formula & symmetry & method & ΔH_mix relative to Cd₄Se₂STe (Pmm2) and Zn₄Se₂STe (Pmm2) [meV atom⁻¹] \\
\hline
Cd3 S1 Se2 Te1 Zn1 & Pm, No. 6 & GGA-PBE & 6.533 \\